Within DFT (r2SCAN), the sulfur–oxygen complex (S_O–O_i) in monoclinic hafnium dioxide (P2_1/c, #14) (remark: S_O–O_i(+4) has rearranged away from the named sites) is found to have a metastable transition level (5+/4+) above Ev of -0.67 eV and a metastable transition level (4+/3+) above Ev of 1.03 eV.
Within hybrid DFT (HSE06), vanadium at the silicon position adjacent to the silicon vacancy in 4H-carborundum (remark: V_Si–v_Si(+1) can rearrange into a lower defect; V_Si–v_Si can rearrange into a lower defect; v_Si can rearrange into a lower defect) is found to have a binding energy Eb ((V_Si–Vac_Si)^+ formed from V_Si^+ + Vac_Si^0, positive means attraction) of 0.02 eV.
Within DFT (r2SCAN), the orthorhombic CaIrIn4 (100) surface (Pmma, #51) (In-terminated, with In and CaIrIn beneath) is found to have a work function Φ of 4.3 eV.
Within r²SCAN with HSE06 band edges, aluminum at the magnesium position in tetragonal Mg4CdS5 (I-4m2, #119) (4e position (0, 0, 0.4), grown under conditions most conducive to this defect) is found to have a formation energy at the VBM for charge state +1 of -2.32 eV, a formation energy at the VBM for charge state 0 of 1.33 eV and a formation energy at the VBM for charge state -1 of 5.58 eV.